{"compound": "tetragonal F7 Mn1 Rb3", "space_group": "P4/mbm, #127", "method": "r²SCAN+U and HSE06", "frequency of the strongest IR mode [1/cm]": 614, "band strength A of the most intense IR absorption [km/mol]": 1037, "ΣI_IR [km/mol]": 2221, "maximum polar LO phonon wavenumber [1/cm]": 676}
{"compound": "orthorhombic Mg1 O5 Sn2", "space_group": "Cmcm, #63", "method": "r²SCAN", "frequency of the strongest IR mode [1/cm]": 412, "band strength A of the most intense IR absorption [km/mol]": 988, "ΣI_IR [km/mol]": 5311, "maximum polar LO phonon wavenumber [1/cm]": 766}
{"compound": "monoclinic Cu1 La1 Mg1 Te3", "space_group": "P21/m, #11", "method": "r²SCAN+rVV10 and r²SCAN", "frequency of the strongest IR mode [1/cm]": 169, "band strength A of the most intense IR absorption [km/mol]": 434, "ΣI_IR [km/mol]": 1755, "maximum polar LO phonon wavenumber [1/cm]": 244}
{"compound": "rhombohedral Hf1 Mg1 N2", "space_group": "R-3m, #166", "method": "r²SCAN", "frequency of the strongest IR mode [1/cm]": 300, "band strength A of the most intense IR absorption [km/mol]": 4410, "ΣI_IR [km/mol]": 6915, "maximum polar LO phonon wavenumber [1/cm]": 675}
{"compound": "monoclinic In2 Mn1 S2 Se2", "space_group": "C2, #5", "method": "r²SCAN+rVV10 and PBEsol+U", "frequency of the strongest IR mode [1/cm]": 295, "band strength A of the most intense IR absorption [km/mol]": 422, "ΣI_IR [km/mol]": 1668, "maximum polar LO phonon wavenumber [1/cm]": 328}
{"compound": "rhombohedral B1 H6 Li2 N1", "space_group": "R-3, #148", "method": "r²SCAN", "frequency of the strongest IR mode [1/cm]": 2418, "band strength A of the most intense IR absorption [km/mol]": 379, "ΣI_IR [km/mol]": 2831, "maximum polar LO phonon wavenumber [1/cm]": 3490}
{"compound": "orthorhombic Ca1 Hf2 O8 Te1", "space_group": "Cmmm, #65", "method": "r²SCAN", "frequency of the strongest IR mode [1/cm]": 639, "band strength A of the most intense IR absorption [km/mol]": 1973, "ΣI_IR [km/mol]": 11622, "maximum polar LO phonon wavenumber [1/cm]": 813}
{"compound": "Na3HoCl6", "space_group": "P21/c", "method": "r²SCAN+rVV10 and r²SCAN", "frequency of the strongest IR mode [1/cm]": 232, "band strength A of the most intense IR absorption [km/mol]": 156, "ΣI_IR [km/mol]": 1492, "maximum polar LO phonon wavenumber [1/cm]": 301}
{"compound": "Ba4BiInO8", "space_group": "Cmmm", "method": "r²SCAN", "frequency of the strongest IR mode [1/cm]": 291, "band strength A of the most intense IR absorption [km/mol]": 1385, "ΣI_IR [km/mol]": 9791, "maximum polar LO phonon wavenumber [1/cm]": 637}
{"compound": "Gd2Be2GeO7", "space_group": "P-421m", "method": "r²SCAN and HSE06", "frequency of the strongest IR mode [1/cm]": 902, "band strength A of the most intense IR absorption [km/mol]": 1329, "ΣI_IR [km/mol]": 9067, "maximum polar LO phonon wavenumber [1/cm]": 1019}
{"compound": "Ag3AsS4", "space_group": "Pmn21", "method": "r²SCAN", "frequency of the strongest IR mode [1/cm]": 358, "band strength A of the most intense IR absorption [km/mol]": 409, "ΣI_IR [km/mol]": 1494, "maximum polar LO phonon wavenumber [1/cm]": 393}
{"compound": "monoclinic Al1 In2 Mn1 S6", "space_group": "C2/c, #15", "method": "r²SCAN and PBEsol+U", "frequency of the strongest IR mode [1/cm]": 363, "band strength A of the most intense IR absorption [km/mol]": 569, "ΣI_IR [km/mol]": 5044, "maximum polar LO phonon wavenumber [1/cm]": 391}
{"compound": "tetragonal As4 Cs1 F13", "space_group": "I-4, #82", "method": "r²SCAN", "frequency of the strongest IR mode [1/cm]": 546, "band strength A of the most intense IR absorption [km/mol]": 1153, "ΣI_IR [km/mol]": 4224, "maximum polar LO phonon wavenumber [1/cm]": 688}
{"compound": "Mg4CdS5", "space_group": "I-4m2", "method": "r²SCAN", "frequency of the strongest IR mode [1/cm]": 333, "band strength A of the most intense IR absorption [km/mol]": 1183, "ΣI_IR [km/mol]": 3598, "maximum polar LO phonon wavenumber [1/cm]": 422}
{"compound": "YOCl", "space_group": "R-3m", "method": "r²SCAN+rVV10 and r²SCAN", "frequency of the strongest IR mode [1/cm]": 387, "band strength A of the most intense IR absorption [km/mol]": 995, "ΣI_IR [km/mol]": 1479, "maximum polar LO phonon wavenumber [1/cm]": 580}
{"compound": "monoclinic O3 Pb1 Ti1", "space_group": "P21/m, #11", "method": "r²SCAN", "frequency of the strongest IR mode [1/cm]": 532, "band strength A of the most intense IR absorption [km/mol]": 1267, "ΣI_IR [km/mol]": 6218, "maximum polar LO phonon wavenumber [1/cm]": 868}